P21/c-phase HfO2 with 3.12% of cation sites La, 3.12% of cation sites Gd and 1.56% of O sites vacant to compensate charge, stress-free, one quasi-random Hf30LaGdO63 cell / r2SCAN+rVV10 / average transverse effective charge Z*T of La 4.32 e / average transverse effective charge Z*T of Hf 5.12 e / average transverse effective charge Z*T of Gd 3.97 e / average transverse effective charge Z*T of O -2.57 e
La-Ta co-doped m-HfO2 (P21/c), 6.25 cat% La and 6.25 cat% Ta, stress-free, one quasi-random Hf28La2Ta2O64 cell / r2SCAN+rVV10 / average transverse effective charge Z*T of La 4.32 e / average transverse effective charge Z*T of Hf 5.17 e / average transverse effective charge Z*T of Ta 6.22 e / average transverse effective charge Z*T of O -2.59 e
polar orthorhombic ZrO2 whose cation sites are 12.5% La and 6.25% Ce, with 3.12% of the O sites vacant to compensate, stress-free, one quasi-random Zr26La4Ce2O62 cell / r2SCAN+rVV10 (remark: the polar phase is strongly distorted) / average transverse effective charge Z*T of La 4.27 e / average transverse effective charge Z*T of Zr 5.39 e / average transverse effective charge Z*T of Ce 5.32 e / average transverse effective charge Z*T of O -2.71 e
HfO2 in the tetragonal P42/nmc phase with 6.25% lanthanum and 6.25% tantalum substitution on the cation sublattice, clamped to the polar phase's (001) plane at 0% biaxial strain, in its own lowest orientation, one quasi-random Hf28La2Ta2O64 cell / r2SCAN+rVV10 (remark: the tetragonal cell is distorted, and is tetragonal only on average) / average transverse effective charge Z*T of La 4.26 e / average transverse effective charge Z*T of Hf 5.22 e / average transverse effective charge Z*T of Ta 6.18 e / average transverse effective charge Z*T of O -2.61 e
monoclinic (P21/c) ZrO2 with La on 6.25% of the cation sites, Gd on 6.25% of the cation sites and compensating vacancies on 3.12% of the O sites, stress-free, one quasi-random Zr28La2Gd2O62 cell / r2SCAN+rVV10 / average transverse effective charge Z*T of La 4.26 e / average transverse effective charge Z*T of Zr 5.24 e / average transverse effective charge Z*T of Gd 4.07 e / average transverse effective charge Z*T of O -2.63 e
polar orthorhombic (Pca21) ZrO2 with La on 12.5% of the cation sites, Si on 6.25% of the cation sites and compensating vacancies on 3.12% of the O sites, stress-free, one quasi-random Zr26La4Si2O62 cell / r2SCAN+rVV10 (remark: the polar phase is strongly distorted) / average transverse effective charge Z*T of La 4.27 e / average transverse effective charge Z*T of Zr 5.30 e / average transverse effective charge Z*T of Si 3.63 e / average transverse effective charge Z*T of O -2.62 e
La-substituted polar orthorhombic HfO2 with La on 12.5% of cation sites and 3.12% of the O sites vacant to compensate it, stress-free, one quasi-random Hf28La4O62 cell / r2SCAN+rVV10 / average transverse effective charge Z*T of La 4.24 e / average transverse effective charge Z*T of Hf 5.16 e / average transverse effective charge Z*T of O -2.60 e
La-Nb co-doped m-HfO2 (P21/c), 6.25 cat% La and 6.25 cat% Nb, clamped to the polar phase's (001) plane at -2% biaxial strain, in its own lowest orientation, one quasi-random Hf28La2Nb2O64 cell / r2SCAN+rVV10 / average transverse effective charge Z*T of La 4.36 e / average transverse effective charge Z*T of Hf 5.19 e / average transverse effective charge Z*T of Nb 6.21 e / average transverse effective charge Z*T of O -2.60 e